DFT-PBEsol gives antiperovskite Sc3InN a density of electronic states g(E) within roughly 0.4 eV on either side of the Fermi level of 0.455 states/eV per atom.
DFT (LDA) predicts that Si2CGe (Fmm2) has a density of electronic states g(E) within roughly 0.4 eV on either side of the Fermi level of 0.085 states/eV per atom.
HISS gives CoNi3Si8 (Pm-3m) (-2.25% uniaxial strain along [110]) a density of electronic states g(E) within roughly 0.4 eV on either side of the Fermi level of 0.093 states/eV per atom.
DFT-r2SCAN predicts that Zr6CN5 (P-3m1, no. 164) has a density of electronic states g(E) within roughly 0.4 eV on either side of the Fermi level of 0.297 states/eV per atom.